First-principles data

formula, symmetry, method, result
MnPtCuGa, F-43m, DFT (r2SCAN), real part of the dielectric function at 633 nm -3.3; absorptive part ε2 of the complex permittivity for 633 nm light 10
Bi₂N₂Se₃, P1̄, hybrid DFT (HSE06), calculated min. direct gap 1.54 eV; calculated SOC-corrected band gap 0.33 eV; calculated smallest same-k valence-to-conduction gap with SOC 0.56 eV
Sc2GeO5, C2/c, DFT (r2SCAN), electron DOS effective mass 1.3 m0; conduction-band effective DOS at 300 K 3.7e+19 cm⁻³; spacing of the two lowest CBs 0.13 eV; effective mass of holes 7.0 m0; valence-band density-of-states effective mass 12 m0; effective density of states in the valence band at 300 K 9.9e+20 cm⁻³
HgNa₅S₃, C2/c, DFT (r2SCAN), DOS at EF with SOC 0.05 per eV per atom
AlFrO₈S₂, P3̄, DFT (r2SCAN), cell volume per atom 15 Å^3/atom
BrH₂Y, P3̄m1, r2SCAN+rVV10 shifted to the HSE06 gap, index of refraction at 589 nm for light polarized perpendicular to the c-axis 2.47; nc(589 nm) 2.22
C13H17NO, P21, r2SCAN+rVV10, Bader partial charge averaged over C sites 0.14 e; Bader partial charge averaged over H sites 0.05 e; Bader partial charge averaged over O sites -1.26 e; Bader partial charge averaged over N sites -1.31 e
Ga₂Ni₉Ru, P4/mmm, DFT (r2SCAN), imaginary dielectric function ε2 (interband only) at 3 eV 12; imaginary dielectric function ε2 (interband only) at 5 eV 6.2
MnAl2Te4, I-42m, r2SCAN+rVV10, me* 0.67 m0
AlBiGa₂O₆, C2/c, DFT (r2SCAN), Bader partial charge averaged over Bi sites 2.02 e; Bader partial charge averaged over Ga sites 1.96 e; Bader partial charge averaged over Al sites 2.57 e; Bader partial charge averaged over O sites -1.42 e
Cs₂HfLa₂Se₆, C2/m, r2SCAN+rVV10, energy separation ΔE to the next valence band 0.00 eV
B19 IrW, -, DFT (r2SCAN), "abs. cross section per particle volume (small sphere in water, 400–700 nm) 7.2 μm²/μm³; abs. cross section per particle volume (small sphere in water, 700–1350 nm) 5.9 μm²/μm³"
N₂PdSe, Cmcm, r2SCAN+rVV10, bare intraband plasma frequency ħω_p 2.36 eV; smallest eigenvalue of the unscreened plasma frequency tensor 0.01 eV; lowest plasmon energy 12.69 eV; interband absorption onset energy 0.78 eV; solar absorptance at zero transmittance 71 %; VLT (10 nm film) 68 %
Cs₄O₅Sb₂, Cm, r2SCAN+rVV10, 2p-projected electron count per O site in the occupied bands 5.1; band center ε_2p − E_VBM of occupied O states -1.84 eV
CdO₆Pb₂Te, C2/c, DFT (r2SCAN), bulk-to-shear modulus ratio 2.98; P-wave velocity VP 4.30 km/s; transverse sound velocity 2.07 km/s; average speed of sound 2.33 km/s; characteristic Debye temperature Θ 286 K; glass limit of κ_lat 0.80 W/m-K
LaAuAl4Ge2, R-3m, DFT (r2SCAN), bulk resistivity times mean free path along the axis where the product is largest 88.5 ×10⁻¹⁶ Ω m²